Computed values

Q: What does PBE give for the (001) surface of B20 MnSi (P213) (4.5 Å film)?
A: The mean distance to the nearest neighbour is 2.362 Å, the distance between the film's outermost nuclei is 3.032 Å and the shortest distance between two atoms is 2.330 Å.

Task: estimate the PBEsol result for an ordered Hg0.2Zn0.8S(11-20) slab (R3m, no. 160) (3.8 Å thick layer).
Answer: mean distance to the nearest neighbour 2.264 Å, distance between the film's outermost nuclei 2.690 Å and shortest distance between two atoms 2.238 Å

Q: What does PBE give for a (110) surface slab of NaLaO2 (sodium lanthanum oxide) (thickness ≈ 8 Å)?
A: The theoretical smallest direct gap is 1.709 eV.

Task: estimate the PBE+D3 result for the point defect V_As× (site 4 of 4) in Al2GaBAs4 (Pm, no. 6) (32-atom supercell).
Answer: net spin moment of the cell 0.974 μB and largest spin moment on one atom 0.378 μB

Task: estimate the PBEsol result for the (110) surface of FeRu (P4/mmm) (9.1 Å film) (remark: doubtful).
Answer: surface energy 3.4 J/m²

Task: estimate the PBEsol result for MgSb2 (P21/m) (remark: without LO-TO splitting).
Answer: top optical phonon 251 cm⁻¹

Task: estimate the PBEsol result for the point defect Sb_Ge (next to 3 Si and 1 Sn) in SnSi2Ge3 (P3m1, no. 156) (with 8.33% antimony).
Answer: density of states within about 0.4 eV of the Fermi level 0.161 states/eV per atom

Q: What does PBEsol give for the point defect V_Sn× in ordered Sn0.75Si0.25O2 (R-3, no. 148) (24-atom supercell)?
A: The mean outward shift of the defect site's first shell of neighbours is 0.113 Å and the largest shift of a host atom is 0.260 Å.

Q: What does PBEsol give for an ordered Si0.5Ge0.5(0 1 0) slab (Imm2, no. 44) (d_slab = 17.8 Å, hydrogen termination)?
A: The electron affinity is 3.7 eV.

Q: What does PBEsol give for a neutral Nb vacancy in TiNbRu2 (Fm-3m) (32-atom cell, from the pure elements)?
A: The defect formation energy is 1.2 eV.

Q: What does MEAM (force field) give for a Cu3Ni2(10-11) slab (R-3m, no. 166) (6.5 Å thick layer)?
A: The surface energy is 1.6 J/m².

Q: What does PET-OMAD-S+D3(BJ) (machine-learned potential) give for Mg3ZnO4 (C2/m)?
A: The volume is 9 Å³ per atom.